Computed values

formula, system, method, remark, calculated change in the band gap on doping (between the host-like band edges) [eV]
BAs (F-43m) with Ge on 1.56% of the B sites (5.7×10²⁰ cm⁻³), "periodic array of neutral dopants, at the undoped r2SCAN lattice, no spin-orbit coupling", TASK on r2SCAN geometries, the same calculation in HSE06 missed its lab check, -0.053
InP (F-43m) with Hg on 1.56% of the In sites (3.1×10²⁰ cm⁻³), "periodic array of neutral dopants, at the undoped r2SCAN+rVV10 lattice, no spin-orbit coupling", TASK on r2SCAN geometries, the same calculation in HSE06 missed its lab check, -0.072
diamond-structure Ge (Fd-3m) in which Cd replaces 1.56% of the atoms (N_Cd = 6.8×10²⁰ cm⁻³), "periodic array of neutral dopants, at the undoped r2SCAN lattice, no spin-orbit coupling, conduction band edge taken at L", TASK on r2SCAN geometries, the same calculation in HSE06 missed its lab check; the band edge that is followed isn't the host's outermost in this method, -0.221
"Cl-substituted CdTe (F-43m, 3.12% Cl occupancy on the Te site, 4.5×10²⁰ cm⁻³)", "periodic array of neutral dopants, at the undoped r2SCAN+rVV10 lattice, no spin-orbit coupling", HSE06 on r2SCAN geometries, this method missed its lab check, -0.115
bulk SiGe (F-43m) in which Be substitutes for 6.25% of the Ge (N_Be = 1.5×10²¹ cm⁻³), "ordered alloy, periodic array of neutral dopants, at the undoped r2SCAN lattice, no spin-orbit coupling", DFT (r2SCAN), the same calculation in HSE06 missed its lab check, -0.122
"C-substituted InSb (F-43m, 3.12% C occupancy on the Sb site, 4.5×10²⁰ cm⁻³)", "periodic array of neutral dopants, at the undoped r2SCAN+rVV10 lattice, no spin-orbit coupling", DFT (r2SCAN), the same calculation in HSE06 missed its lab check; the doped cell's gap is inverted, -0.228
"Zn-substituted GaAlAs₂ (P-4m2, 12.5% of the Al sublattice, dopant concentration 1.4×10²¹ cm⁻³)", "ordered alloy, periodic array of neutral dopants, at the undoped r2SCAN lattice, no spin-orbit coupling", DFT (r2SCAN), the same calculation in HSE06 missed its lab check, -0.084
MgZnO₂ (Pmc21) with 6.25% of the Mg sites occupied by Zr (1.3×10²¹ cm⁻³), "ordered alloy, periodic array of neutral dopants, at the undoped r2SCAN lattice, no spin-orbit coupling", LAK on r2SCAN geometries, the same calculation in HSE06 missed its lab check, -0.025
"Ge-substituted GaSb (F-43m, 3.12% Ge occupancy on the Ga site, 5.5×10²⁰ cm⁻³)", "periodic array of neutral dopants, at the undoped r2SCAN+rVV10 lattice, no spin-orbit coupling", TASK on r2SCAN geometries, the same calculation in HSE06 missed its lab check, -0.071
rutile GeO2 (P42/mnm) with Ti on 6.25% of the Ge sites (2.2×10²¹ cm⁻³), "periodic array of neutral dopants, at the undoped r2SCAN lattice, no spin-orbit coupling", DFT (r2SCAN), the same calculation in HSE06 missed its lab check; other states lie between the host-like edges, 0.298
γ-InSe (R3m) doped with As on 3.12% of the Se sites (5.3×10²⁰ cm⁻³), "bulk layered crystal, periodic array of neutral dopants, site beside 3 In (in its layer's lower half, along z), at the undoped r2SCAN+rVV10 lattice, site symmetry 3m, no spin-orbit coupling", TASK on r2SCAN+rVV10 geometries, "the same calculation in HSE06 missed its lab check; another form is close in energy, and other methods may prefer it", -0.094
"Zn-site-doped InGaZnO₄ (R3m, Zr/(Zr + Zn) = 4 at.%, N_Zr = 4.9×10²⁰ cm⁻³)", "crystal with Ga and Zn in separate layers, periodic array of neutral dopants, at the undoped r2SCAN lattice, no spin-orbit coupling", DFT (r2SCAN), the same calculation in HSE06 missed its lab check, 0.004
"Se-substituted GaAlAs₂ (P-4m2, 6.25% of the As sublattice, dopant concentration 1.4×10²¹ cm⁻³)", "ordered alloy, periodic array of neutral dopants, at the undoped r2SCAN lattice, no spin-orbit coupling", TASK on r2SCAN geometries, the same calculation in HSE06 missed its lab check, -0.001
MgZnO₂ (Pmc21) with 6.25% of the Zn sites occupied by Ga (1.3×10²¹ cm⁻³), "ordered alloy, periodic array of neutral dopants, at the undoped r2SCAN lattice, no spin-orbit coupling", LAK on r2SCAN geometries, the same calculation in HSE06 missed its lab check, -0.070
"MgZnO₂ in space group Pmc2₁ with 1.56% Cl substitution on the O sublattice, 6.6×10²⁰ cm⁻³", "ordered alloy, periodic array of neutral dopants, site beside 2 Mg and 2 Zn, at the undoped r2SCAN lattice, site symmetry m, no spin-orbit coupling", LAK on r2SCAN geometries, "the same calculation in HSE06 missed its lab check; another form is close in energy, and other methods may prefer it", 0.034
cubic SrTiO3 (Pm-3m) with Zr on 12.5% of the Ti sites (2.1×10²¹ cm⁻³), "periodic array of neutral dopants, at the undoped r2SCAN lattice, no spin-orbit coupling", DFT (r2SCAN), the same calculation in HSE06 missed its lab check; forms that distort the whole host were lower, 0.108